DFT results

ωB97M-V//ωB97X-D3(BJ) predicts that dissociative electron attachment to gas-phase SeOBr2 yielding O⁻ and SeBr2 (remark: not checked against measurements) has an E_th (thermochemical, 0 K) of 1.91 eV.
ωB97M-V//ωB97X-D3(BJ) predicts that PCl2⁻ formation through loss of neutral NCO in DEA to gaseous PCl2(NCO) (remark: not checked against measurements) has an E_th (thermochemical, 0 K) of 1.97 eV.
optB88-vdW//rev-vdW-DF2 predicts that the surface reaction C2H6_ads → C2H5_ads + H_ads on single-crystal Rh(211) (remark: the same calculation in rev-vdW-DF2 missed its lab check) has an E_TS − E_IS, with the adsorbed reactant as initial state of 0.53 eV and a transition-state energy relative to the gas-phase reactant of 0.12 eV.
r2SCAN-D4//ωB97X-D3(BJ) gives the appearance of Cl⁺ from gaseous TiCl2(OH) under electron impact (co-products: TiCl(OH) + 2 e⁻) (remark: not checked against measurements) an E_th (thermochemical, 0 K) of 17.87 eV.
optB88-vdW//rev-vdW-DF2 gives the surface reaction CH3OH(ad) → CH2OH(ad) + H(ad) on ethylbenzene-modified Mo(110) (1.7 molecules nm⁻²) (1.75 nm² cell, PhEt: ethylbenzene) (remark: the same calculation in rev-vdW-DF2 missed its lab check on clean surfaces' barriers; the search may have missed a lower arrangement of the layer) an E_TS − E_IS, with the adsorbed reactant as initial state of 0.70 eV and a reverse barrier referenced to the products adsorbed separately of 1.25 eV.
hybrid DFT (HSE06) gives the (B_Al–Ge_Al) defect complex in AlN (in its lowest form at each charge) (remark: not checked against measurements) a lowest eigenvalue of the elastic dipole tensor in charge state -1, with the Fermi level at the VBM (positive for lattice expansion) of -2.8 eV, a P_2 (principal elastic dipole components ordered P_1 ≤ P_2 ≤ P_3, positive = expansive), q = -1, E_F = E_VBM of -0.6 eV and an elastic dipole tensor, max. principal value (q = -1, E_F at VBM, > 0 for expansion) of 17.3 eV.
DFT (r2SCAN) gives an O atom (bonded to 3 In and 1 Zn; 2.59 Å from the defect) at an O vacancy holding two H (charge +2; as one H on metal and a hydroxyl; the missing O was bonded to 2 In and 1 Zn; nearest metals In at 2.1 Å, Zn at 2.1 Å, In at 2.2 Å, Ga at 2.9 Å and Zn at 3.4 Å) in amorphous phase of InGaZnO4 (3 K/ps quench) (remark: not checked against measurements; a learned potential made the glass; without the cell's charged background, about 0.2 eV higher per unit of positive charge; with the core hole its sign may differ) an initial-state O 1s core-level binding energy shift relative to the O average in the defect-free film of -0.16 eV and an O 1s binding energy shift in the initial-state approximation, relative to the same atom without the defect of 0.17 eV.
LC-ωPBE-D3(BJ)/SMD//B3LYP-D4 predicts that the reaction of H3PO4 with SiF3–OSi(OH)F2 (model compound for SiO2) that cleaves the Si–O linkage in aqueous solution (3 further explicit waters, etchant at 1 mol/L, associative path) (remark: this method missed its lab check; the change with temperature is unreliable) has a log10(k_Eyring/s⁻¹) per bond at 80 °C with 1 mol/L etchant of 5.3 and a log10(k_Eyring/s⁻¹) per bond at 160 °C with 1 mol/L etchant of 4.8.
r2SCAN+rVV10 gives (1-ethyl-1,4-cyclohexadiene)(ethylbenzene)ruthenium adsorbed on a full inhibitor layer of ethanol (bound by EtOH → C2H5O* + ½ H2; 5.7 per nm²) on bare Ru(0001) (1.57 nm² cell) (remark: not checked against measurements) an adsorption energy of the intact molecule, negative when bound of -0.76 eV.
ωB97M-V/SMD//B3LYP-D4 gives the aqueous cleavage of the B-F bond of [B(OH)2F-F]⁻ by OH⁻ (3 further explicit waters, etchant at 1 mol/L, dissociative path) (remark: this method missed its lab check; the change with temperature is unreliable; continuum solvation is poor at so high a charge) a Gibbs free energy barrier at 80 °C (largest rise from the reactants or any preceding minimum) of 88.4 kJ/mol and a log10(k_Eyring/s⁻¹) per bond at 80 °C with 1 mol/L etchant of -0.2.
rev-vdW-DF2//PBE0-D3(BJ) predicts that the gas-phase reaction SiH3N(C(CH3)(NCH(CH3)2))(CH(CH3)2) → HiPr-amd + SiH2 (HiPr-amd: N,N'-diisopropylacetamidine) (remark: the same calculation in ωB97M-V missed its lab check on main-group barriers; the saddle lies below the separated products) has an Eyring activation enthalpy at 298 K (single step) of 116.1 kJ/mol.
DD-RSH-CAM gives Mg_C in cubic diamond (C) a transition level ε(0/+1) measured from the VBM of 1.56 eV, a transition level ε(0/+1) measured down from the CBM of 4.00 eV, a transition level ε(-1/0) measured from the VBM of 2.26 eV, a transition level ε(-1/0) measured down from the CBM of 3.29 eV, a transition level ε(-2/-1) measured from the VBM of 3.14 eV and a transition level ε(-2/-1) measured down from the CBM of 2.42 eV.
harmonic transition-state theory on RPBE//rev-vdW-DF2 gives the reaction AlH3(N(CH3)3)* → AlH3* + N(CH3)3* on Al/Ni-terminated NiAl(110) precovered with 3.7 (Cp) per nm² (1.64 nm² cell) (remark: only an estimate, as no saddle converged; may be too fast, as any rise to the separated fragments isn't counted; the reactant is unbound in this method, so this means little) a log₁₀ of the forward rate constant k_f (s⁻¹) at 200 °C of 13.0, a log₁₀ of the forward rate constant k_f (s⁻¹) at 300 °C of 13.1 and a log₁₀ of the forward rate constant k_f (s⁻¹) at 400 °C of 13.1.
DFT (r2SCAN) predicts that Rh_Hf in monoclinic HfO2 (net spin 1 μB at charge 0 and 0 μB at charge -1) (remark: the host also self-traps holes; such barriers missed their lab check, and real ones can be far lower) has a Marcus activation energy for hole capture by the defect in charge state -1 of 0.10 eV.
PBEsol on HSE06 geometries predicts that Al on Ti's site next to a vacancy of O in rutile TiO2 (P42/mnm) (charge 0, spin 1/2, about C1 symmetry, nucleus: Ti with 6 O at 1.91 to 2.01 Å, 3.54 Å from the atom with the most spin) has a spin density integrated over the atom's Voronoi cell of 0.038 electrons.
DD-PBE0 on HSE06 geometries predicts that the (C_Al–H_i) defect complex in alpha-Al2O3 (No. 167) (charge +1, spin 1/2, about C1 symmetry, nucleus: Al with 6 O at 1.82 to 2.22 Å, 3.23 Å from the atom with the most spin) (remark: this charge is never the stable one; the isotropic part lacks core polarization) has a ²⁷Al isotropic hyperfine coupling constant of 11.3 MHz and an axial part b of the aluminum-27 hyperfine interaction (A∥ = A_iso + 2b) of 1.23 MHz.